With DFT (LDA), we obtain for a (110) slab of RbSiH3 (P2_1/m) (14.0 Å thick film) (remark: doubtful: it includes the strain energy of another functional's geometry) an E_surf of 0.23 J m-2.